r2SCAN gives C_i diffusion in titanium diboride (space group P6/mmm) (remark: not checked against measurements; one hop wasn't confirmed by a DFT saddle, so a barrier may be higher; reaching this path from the most stable site may cost more) a diffusion barrier in the (001) plane without zero-point correction of 0.17 eV and a migration energy Em within the (001) plane including zero-point energy of 0.12 eV.
r2SCAN gives S_i diffusion in Ru2Al3 (space group I4/mmm) (remark: not checked against measurements) a diffusion barrier in the (001) plane without zero-point correction of 2.35 eV and a migration energy Em within the (001) plane including zero-point energy of 2.34 eV.
r2SCAN gives S_i diffusion in titanium trialuminide (space group I4/mmm) (remark: not checked against measurements) a diffusion barrier in the (001) plane without zero-point correction of 0.64 eV and a migration energy Em within the (001) plane including zero-point energy of 0.62 eV.
PBEsol on rescaled r2SCAN geometries gives H_i diffusion in niobium diboride (space group P6/mmm) (remark: not checked against measurements; the real crystal is probably full of vacancies, unlike this ideal one) a diffusion barrier in the (001) plane without zero-point correction of 0.41 eV and an Em in the (001) plane (incl. r2SCAN ZPE) of 0.39 eV.
r2SCAN+rVV10 on rescaled r2SCAN geometries predicts that H migration by the interstitial mechanism in HfB2 (space group P6/mmm) (remark: not checked against measurements) has a diffusion barrier in the (001) plane without zero-point correction of 0.57 eV and an Em in the (001) plane (incl. r2SCAN ZPE) of 0.54 eV.
r2SCAN gives B migration by the interstitial mechanism in TiAlN2 (space group I41/amd) (on the way B takes a site of N and pushes that atom out) (remark: not checked against measurements; by separate channels that join only at a higher energy) a diffusion barrier in the (001) plane without zero-point correction of 0.68 eV and a migration energy Em within the (001) plane including zero-point energy of 0.63 eV.